First-principles data

formula, symmetry, method, remark, mixing energy relative to Si4GeSn3 and Si4CSn3 in the Pm structure [meV per atom]
monoclinic Si8GeCSn6, Cm, PET-MAD-S 1.6 (machine-learned potential), doubtful: the cell and its end members may not have kept one structure, 57.51